Simulation summary

Formula  Case  Theory  Remark  Trap energy ET − EV for the +4/0 transition, with respect to the a-In3GaZn2O8 valence band [eV]
an O vacancy with added NH near the interface of amorphous HfO2 on amorphous In3GaZn2O8  0.5 Å into the amorphous In3GaZn2O8 from interface 1  r2SCAN meta-GGA  one site in one model; the glass itself may hold the carrier; the passivant doesn't stay bonded at the defect; includes a wider rearrangement of the stack; the same calculation in HSE06 missed its lab check  0.13